With PBEsol, we obtain for RuIr3 (I4/mmm) a basal-plane ρλ of 3.878 10⁻¹⁶ Ω m² and a c-axis resistivity–mean free path product of 4.037 10⁻¹⁶ Ω m².

With r²SCAN, we obtain for AlCu<sub>2</sub>Ag (I4/mmm) a basal-plane ρλ of 7.571 10⁻¹⁶ Ω m² and a c-axis resistivity–mean free path product of 7.279 10⁻¹⁶ Ω m².

With GAM, we obtain for SiAs (I4mm) (on the lattice of GeAs) a basal-plane ρλ of 8.929 10⁻¹⁶ Ω m² and a c-axis resistivity–mean free path product of 123.7 10⁻¹⁶ Ω m².

With PBEsol, we obtain for ZnRh<sub>2</sub>Nb (P4/mmm) (on the lattice of MoRh2Zn) a basal-plane ρλ of 6.065 10⁻¹⁶ Ω m² and a c-axis resistivity–mean free path product of 6.510 10⁻¹⁶ Ω m².

With AM05, we obtain for Mo (+3% uniaxial strain along [001]) a basal-plane ρλ of 6.017 10⁻¹⁶ Ω m², a c-axis resistivity–mean free path product of 5.984 10⁻¹⁶ Ω m², a strain energy of 17.83 meV/atom and a uniaxial tensile stress (negative in compression) of 11.74 GPa.

With PBEsol, we obtain for Ca2Pt3Zn (R-3m) a basal-plane ρλ of 24.01 10⁻¹⁶ Ω m², a c-axis resistivity–mean free path product of 15.61 10⁻¹⁶ Ω m², a Hill-averaged Poisson ratio of 0.310, a longitudinal wave velocity of the polycrystalline aggregate of 4.225 km s⁻¹, a transverse sound velocity v<sub>t</sub> of the polycrystalline aggregate of 2.217 km s⁻¹ and a θ<sub>D</sub>^el of 281.7 K.

With r²SCAN, we obtain for PdCaTe (P-6m2) a basal-plane ρλ of 75.69 10⁻¹⁶ Ω m² and a c-axis resistivity–mean free path product of 59.33 10⁻¹⁶ Ω m².

With PBEsol, we obtain for ScAg2Zn3 (P6/mmm) a basal-plane ρλ of 16.84 10⁻¹⁶ Ω m², a c-axis resistivity–mean free path product of 10.39 10⁻¹⁶ Ω m², a Hill-averaged Poisson ratio of 0.301, a longitudinal wave velocity of the polycrystalline aggregate of 4.694 km s⁻¹, a transverse sound velocity v<sub>t</sub> of the polycrystalline aggregate of 2.504 km s⁻¹ and a θ<sub>D</sub>^el of 326.4 K.

Calculations on MgZrPd2 (P4/mmm) with PBEsol yield a basal-plane ρλ of 9.170 10⁻¹⁶ Ω m² and a c-axis resistivity–mean free path product of 8.765 10⁻¹⁶ Ω m².

With PBEsol, we obtain for GaInAsSb (P4mm) a basal-plane ρλ of 10.69 10⁻¹⁶ Ω m² and a c-axis resistivity–mean free path product of 46.87 10⁻¹⁶ Ω m².

With r²SCAN, we obtain for ZnAu<sub>2</sub>Cu (I-4m2) a basal-plane ρλ of 9.295 10⁻¹⁶ Ω m² and a c-axis resistivity–mean free path product of 7.439 10⁻¹⁶ Ω m².

Calculations on Rh2CuSi (P4/mmm) with r²SCAN yield a basal-plane ρλ of 11.15 10⁻¹⁶ Ω m² and a c-axis resistivity–mean free path product of 14.80 10⁻¹⁶ Ω m².

Calculations on Hf4SeS (P-6m2) with PBEsol yield a basal-plane ρλ of 21.55 10⁻¹⁶ Ω m², a c-axis resistivity–mean free path product of 41.66 10⁻¹⁶ Ω m², a Hill-averaged Poisson ratio of 0.257, a longitudinal wave velocity of the polycrystalline aggregate of 4.519 km s⁻¹, a transverse sound velocity v<sub>t</sub> of the polycrystalline aggregate of 2.583 km s⁻¹ and a θ<sub>D</sub>^el of 317.2 K.

With r2SCAN+rVV10, we obtain for PtRhAl2 (I-4m2) a basal-plane ρλ of 9.870 10⁻¹⁶ Ω m² and a c-axis resistivity–mean free path product of 13.32 10⁻¹⁶ Ω m².

With r²SCAN, we obtain for CdPt (P4/mmm) a basal-plane ρλ of 12.66 10⁻¹⁶ Ω m² and a c-axis resistivity–mean free path product of 9.390 10⁻¹⁶ Ω m².

With PBEsol, we obtain for TiCuNi<sub>2</sub> (I4/mmm) a basal-plane ρλ of 14.34 10⁻¹⁶ Ω m² and a c-axis resistivity–mean free path product of 9.238 10⁻¹⁶ Ω m².

Calculations on Ta (Im-3m) (-1.5% biaxial strain in the (111) plane, other dimensions held) with r2SCAN+SOC yield a basal-plane ρλ of 4.244 10⁻¹⁶ Ω m², a c-axis resistivity–mean free path product of 4.196 10⁻¹⁶ Ω m², a strain energy of 12.07 meV/atom and an avg. in-plane stress (+ = tension) of -7.147 GPa.

With PBEsol, we obtain for SnIn<sub>2</sub>Ni<sub>3</sub> (P6/mmm) a basal-plane ρλ of 16.81 10⁻¹⁶ Ω m², a c-axis resistivity–mean free path product of 7.152 10⁻¹⁶ Ω m², a Hill-averaged Poisson ratio of 0.306, a longitudinal wave velocity of the polycrystalline aggregate of 4.781 km s⁻¹, a transverse sound velocity v<sub>t</sub> of the polycrystalline aggregate of 2.527 km s⁻¹ and a θ<sub>D</sub>^el of 328.9 K.

Calculations on AlLa<sub>2</sub>Mg (P4/mmm) with r2SCAN+rVV10 yield a basal-plane ρλ of 25.36 10⁻¹⁶ Ω m² and a c-axis resistivity–mean free path product of 15.74 10⁻¹⁶ Ω m².

Calculations on ZnRh<sub>2</sub>Cu (I-4m2) (on the lattice of IrRh2Zn) with r²SCAN yield a basal-plane ρλ of 14.67 10⁻¹⁶ Ω m² and a c-axis resistivity–mean free path product of 18.60 10⁻¹⁶ Ω m².

Calculations on AlCuNb (P6<sub>3</sub>/mmc) with PBEsol yield a basal-plane ρλ of 46.42 10⁻¹⁶ Ω m², a c-axis resistivity–mean free path product of 9.595 10⁻¹⁶ Ω m², a Hill-averaged Poisson ratio of 0.253, a longitudinal wave velocity of the polycrystalline aggregate of 6.504 km s⁻¹, a transverse sound velocity v<sub>t</sub> of the polycrystalline aggregate of 3.741 km s⁻¹ and a θ<sub>D</sub>^el of 504.1 K.

Calculations on Ir<sub>2</sub>CaSrSi<sub>2</sub> (P4mm) with PBEsol yield a basal-plane ρλ of 18.68 10⁻¹⁶ Ω m², a c-axis resistivity–mean free path product of 11.95 10⁻¹⁶ Ω m², a Hill-averaged Poisson ratio of 0.177, a longitudinal wave velocity of the polycrystalline aggregate of 3.869 km s⁻¹, a transverse sound velocity v<sub>t</sub> of the polycrystalline aggregate of 2.423 km s⁻¹ and a θ<sub>D</sub>^el of 288.1 K.

Calculations on TaAs (R3m) with r²SCAN yield a basal-plane ρλ of 15.60 10⁻¹⁶ Ω m² and a c-axis resistivity–mean free path product of 37.76 10⁻¹⁶ Ω m².

With PBEsol, we obtain for V2MoAu (P4/mmm) (on the lattice of Ti2MoAu) a basal-plane ρλ of 8.560 10⁻¹⁶ Ω m² and a c-axis resistivity–mean free path product of 8.464 10⁻¹⁶ Ω m².